Computed values

LaTaO4 (Cmc21) was studied in DFT-HSE06, where its theoretical bandgap equals 5.05 eV.
Within DFT-PBEsol, AuBiO2 (C2/m) is found to have an electron band mass of 0.27 m_0.
Zr2GaSb3 (P-4m2) was studied in HISS+SOC, where its electronic density of states near the Fermi level (within about 0.2 eV) equals 0.279 states/eV per atom.
Within rVV10, Ti2Mo2S5Se3 (P3m1) is found to have a ΔE_f of -0.98 eV/atom.
Pd7In (I4/mmm) (+3% uniaxial strain along [100], other dimensions held) was studied in DFT-PBEsol, where its softest optical mode frequency at q = 0 (negative if unstable) equals 90.18 cm⁻¹.
Within SCAN+rVV10, KLiAgVTe4 (I-4) is found to have a ΔE_f of -0.48 eV/atom.
V2Ag3Au5 (Amm2) was studied in SevenNet-0 (machine-learned potential) (remark: doubtful: it relaxed to a cell whose proportions differ from the given one's by over 8%), where its maximum zone-centre vibrational frequency of the computational cell equals 168.1 cm⁻¹ and its E_mix (ref. VAu4 and VAg4, both I4/mmm) equals -17.70 meV atom⁻¹.
Within DFT-HSE06, NiPd5 (Cmmm) (remark: doubtful: the run may have ended in a false, metastable or unconverged electronic or spin state; without LO-TO splitting) is found to have a highest-frequency Γ mode without LO–TO splitting of 220 cm⁻¹.
Within r²SCAN+SOC, ZrMoSi (Fmmm) is found to have an electronic density of states near the Fermi level (within about 0.2 eV) of 0.669 states/eV per atom.
Within MACE-MPA-0 (machine-learned potential), LiZrBi (P4/nmm) is found to have a ΔE_f of -0.38 eV/atom.
Within DFT-HSE06, VW3CN3 (P3m1) is found to have a volume per atom of 9.7 A^3/atom.
Within DFT-PBEsol, NaCd2GaSeS3 (Cm) is found to have a mean high-frequency relative permittivity of 5.728 and an isotropically averaged refractive index n(λ → ∞) of 2.393.
Zn7S3Te4 (Imm2) was studied in DFT-PBEsol, where its softest optical mode frequency at q = 0 (negative if unstable) equals 36.60 cm⁻¹.
Within DFT-PBEsol, BiO2 (C2/c) (-1.6% uniaxial strain along [100]) is found to have a strain-induced change in total energy of 1.645 meV atom⁻¹ and a uniaxial stress σ (positive in tension) of -2.340 GPa.
Within DFT-r2SCAN, RuPb2 (I4/mcm) (at 1.5 GPa) is found to have a volume per atom of 21.5 A^3/atom.
Within WC, Al4P2AsSb (Pmm2) is found to have a theoretical bandgap of 0.46 eV.
Within MN15-L, Ti2FeIr2PdAl2 (P-4m2) (-1% biaxial strain in the (001) plane) is found to have an electronic density of states near the Fermi level (within about 0.2 eV) of 0.456 states/eV per atom, a spin polarisation near the Fermi level of 3.72 % and a largest atomic spin magnetic moment of 2.346 μB.
Within DFT (LDA), Au2PdSn (I-4m2) is found to have an electronic density of states near the Fermi level (within about 0.2 eV) of 0.457 states/eV per atom and a ⟨v_F⟩ of 6.724 10⁵ m/s.
Within DFT-PBEsol, ScZrP2 (I4_1/amd) (remark: without LO-TO splitting) is found to have a highest-frequency Γ mode without LO–TO splitting of 351 cm⁻¹.
ordered AgBr0.2I0.8 (I4/mmm) (on the lattice of Na5BrI4) was studied in DFT-r2SCAN, where its theoretical direct band gap equals 2.476 eV.
Sc4As3S (Cmmm) was studied in DFT-r2SCAN, where its electrical resistivity at 300 K equals 16.7 μΩ cm.
LaLuO3 (Pnma) (+1% biaxial strain in the (001) plane) was studied in DFT-HSE06, where its theoretical direct band gap equals 6.346 eV. In the lab, unstrained LaLuO3 (perovskite, Pnma) shows an optical gap of 5.6 eV.
Within GFN1-xTB (tight binding), In3P2As (C222) is found to have a Debye temperature from elastic constants of 228.2 K.
Within PET-OMAD-S (machine-learned potential), LaSc3N4 (P4/mmm) is found to have a volume per atom of 13.2 A^3/atom.